Simulation summary

Task: estimate the PET-MAD-S 1.6+D3(BJ) (machine-learned potential) result for Zr2TiS4Se2 (P3m1, trigonal).
Answer: Voigt–Reuss–Hill shear modulus 23.43 GPa, polycrystalline Young's modulus (Hill) 57.28 GPa, stiffness matrix element C11 124.1 GPa, stiffness matrix element C12 20.02 GPa, stiffness matrix element C13 9.86 GPa and stiffness matrix element C33 36.18 GPa

Task: estimate the r2SCAN meta-GGA result for tungsten cobalt phosphide (W4CoP) (P4/mcc, tetragonal).
Answer: electronic density of states near the Fermi level (within about 0.4 eV) 0.434 states/eV per atom

Q: What does PBEsol+D3 give for InAlPSb (P3m1, trigonal)?
A: The Voigt–Reuss–Hill shear modulus is 28.70 GPa, the polycrystalline Young's modulus (Hill) is 74.43 GPa, the stiffness matrix element C11 is 103.4 GPa, the stiffness matrix element C12 is 43.69 GPa, the stiffness matrix element C13 is 31.55 GPa and the stiffness matrix element C33 is 129.9 GPa.

Task: estimate the r2SCAN meta-GGA result for the Li-Ti-Rh-Pb compound LiTiRhPb (F-43m, cubic).
Answer: mean atomic volume 16.1 Å3/atom

Q: What does GGA-PBEsol give for Zn2V3MnO8 (R-3m)?
A: The cell parameter a is 5.822 Å, the cell length c is 14.88 Å, the calculated density is 5.322 g cm⁻³, the mean nearest-neighbor separation is 1.970 Å, the minimum first-shell distance around V is 1.997 Å and the largest V–ligand distance in the first coordination shell is 2.011 Å.

Q: What does WC give for the Nb-Ru-Ni compound Nb3Ru5Ni4 (Pmmm, orthorhombic) ((100)-plane biaxial strain: -3%, cell clamped out of plane)?
A: The electronic density of states near the Fermi level (within about 0.4 eV) is 0.789 states/eV per atom.

Task: estimate the r2SCAN+SOC result for the Mo-Ir-Co compound Mo2IrCo (P4/mmm, tetragonal).
Answer: electronic density of states near the Fermi level (within about 0.2 eV) 0.536 states/eV per atom

Q: What does r2SCAN+D3(BJ) give for SiSSe (Pmm2)?
A: The bulk modulus K is 33 GPa.

Task: estimate the vdW-DF2 result for ordered ZnS0.6Se0.4 (R3m, rhombohedral) (uniaxial [0001] strain of -1.5%).
Answer: hole effective mass mh* harmonically averaged over directions 0.344 m_0, strain energy Es 1.582 meV/atom and applied uniaxial stress (σ > 0 for tension) -1.357 GPa

Task: estimate the r2SCAN meta-GGA result for the Ni-In compound Ni5In2 (Cccm, orthorhombic) ((001) in-plane biaxial strain of +1.5%).
Answer: largest In–ligand distance in the first coordination shell 2.768 Å and ε⊥ (normal to the (001) plane) -1.359 %

Task: estimate the GGA-PBEsol result for yttrium lanthanum indium oxide (Y4LaIn3O12) (P-1, triclinic) (remark: doubtful).
Answer: hole effective mass mh* harmonically averaged over directions 2.197 m_0

Task: estimate the r2SCAN meta-GGA result for nickel selenide (Ni3Se2) (Cmcm, orthorhombic) (lattice fixed to that of Ni3S2).
Answer: calculated bandgap energy 0.00 eV

Task: estimate the vdW-DF-C09 result for calcium sulfide (CaS2) (Pna21, orthorhombic).
Answer: calculated smallest direct gap 1.887 eV

Q: What does r2SCAN+SOC give for technetium platinum oxide (TcPt3O6) (Cmmm, orthorhombic) ((010)-plane biaxial strain: +3%, cell clamped out of plane)?
A: The electronic density of states near the Fermi level (within about 0.2 eV) is 0.320 states/eV per atom, the strain energy Es is 33.00 meV/atom and the mean biaxial stress (tension positive) is 14.52 GPa.

Task: estimate the mBEEF result for lutetium iron silicide (LuFeSi) (Cmcm, orthorhombic) (remark: doubtful: the cells may be in different spin or electronic states, so their differences needn't come from the stated change).
Answer: relative energy E_rel (reference: Pnma structure) -47.27 meV/atom

Q: What does r2SCAN meta-GGA give for MnSnCl6 (P312) (on the lattice of MgSnCl6)?
A: The largest single-site spin moment (m_max) is 4.407 μB.